Within HSE06, a (102) slab of ordered Hf0.5Zr0.5O2 (P-4m2) (outermost layer a half layer of O, subsurface a half layer of O and Hf, from the bulk band edges) is found to have an ionization energy of 9.03 eV.
The (010) surface of La2W2O9 (P-1) (ending in 2 O over La, from the bulk band edges) was studied in r2SCAN, where its ionization energy equals 6.86 eV.
Within HSE06, a (100) slab of BaAgSF (P4/nmm) (outermost layer BaAgSF, subsurface BaAgSF, from the bulk band edges) is found to have an ionization energy of 4.69 eV.
Within HSE06, the (001) surface of BaFeSi4O10 (P21212) (ending in Ba over 2 O, from the bulk band edges) is found to have an ionization energy of 3.54 eV.
Within r2SCAN, the (101) surface of Ba3Sc2O6 (I4/mmm) (ending in ScO over O, from the bulk band edges) is found to have an ionization energy of 4.21 eV.
Within r2SCAN+rVV10, the (100) surface of Mg4Te3S (Pmn21) (ending in Mg2TeS over Mg, from the bulk band edges) is found to have an ionization energy of 6.01 eV.
Within r2SCAN, the (10-11) surface of Nb2Ru3Ge2 (R3m) (ending in half a plane of Ge over Ru, Nb, Ru, Ge and Ru, from the bulk band edges) is found to have an ionization energy of 4.41 eV.
Within HSE06, a (11-1) slab of Cu2ZnSiTeS3 (Cm) (outermost layer a half layer of Zn, subsurface S, from the bulk band edges) is found to have an ionization energy of 5.62 eV.
A (001) slab of CdZnSn2As4 (I-4) (outermost layer a half layer of As, subsurface CdSn, from the bulk band edges) was studied in HSE06, where its ionization energy equals 5.22 eV.
Within r2SCAN+rVV10, a (101) slab of AgGaTeSe (I212121) (outermost layer Te, subsurface Ga, from the bulk band edges) is found to have an ionization energy of 5.43 eV.
A (107) slab of anti-K2NiF4-type Ca4Bi2O (outermost layer a half layer of CaBi2, subsurface Ca, from the bulk band edges) was studied in r2SCAN+rVV10, where its ionization energy equals 3.62 eV.
Within HSE06, the (102) surface of chalcopyrite CuBSe2 (I-42d) (ending in Se over Cu2B2Se2, from the bulk band edges) is found to have an ionization energy of 5.52 eV.
Within r2SCAN+rVV10, a (100) slab of C12H8FeN10 (C2/m) (outermost layer H, subsurface H, C, C, CH, N and C, from the bulk band edges) is found to have an ionization energy of 3.38 eV.
The (101) surface of Pr6N3S4Br (Pnma) (ending in Pr over Pr2NS2Br, from the bulk band edges) was studied in r2SCAN (remark: 4f levels left out), where its ionization energy equals 4.83 eV.
Within HSE06, a (10-10) slab of Sr3Al3Ge2SbO14 (P321) (outermost layer O, subsurface Sr, from the bulk band edges) is found to have an ionization energy of 8.32 eV.
A (100) slab of Bi2OS2 (Cmc21) (outermost layer Bi2OS2, subsurface Bi2OS2, from the bulk band edges) was studied in r2SCAN, where its ionization energy equals 4.99 eV.